Calculated properties

GGA-PBEsol gives Ir(Pd) Σ11 (113)/[1-10] symmetric tilt grain boundary, fcc Ir host with Pd at the boundary (area per solute atom of 0.86 nm²) (remark: the same calculation in r2SCAN missed its lab check) a minimum segregation energy over all sites, relative to a substitutional site in bulk Ir (negative if bound) of -0.22 eV.
RPBE predicts that Sn at the coincidence interface of Ir(111) with β-Si3N4(0001) (one solute atom per 1.60 nm², matched at 25:3 surface cells, rotated by 30°, Si3N4 strained by 3.2% and 3.2%) (remark: not checked against measurements; an idealized interface, with no sites tried inside the Si3N4) has a minimum segregation energy over all sites, relative to a substitutional site in bulk Ir (negative if bound) of -1.50 eV.